Calculated properties

Al5PAs4 (I-4m2) | AM05 (remark: doubtful: it includes the strain energy of another functional's geometry) | formation energy -0.4 eV per atom
WMoTe4 (P21/m) | PBE+D3(BJ) | formation energy -0.2 eV per atom
Ca3CrReSe7 (I4mm) | DFT-PBEsol | formation energy -0.8 eV per atom
NbRuCoAg (Pmmm) | MACE-MPA-0 (machine-learned potential) (remark: doubtful: it relaxed to a cell whose proportions differ from the given one's by over 8%) | formation energy 0.2 eV per atom